r²SCAN+rVV10 gives the reaction O-H* + WF6 → O-WF5* + HF (first ligand exchange) on dried amorphous SiO2, with strained, exposed Si and 1.4 free OH per nm² (computational cell spanning 1.45 nm^2) (remark: may bind too strongly, as part of the slab is held; one patch of a glass that a learned potential made) a zero-point energy correction to the activation barrier from the adsorbed state of -0.05 eV and a ΔZPE of adsorption prior to reaction of 0.02 eV.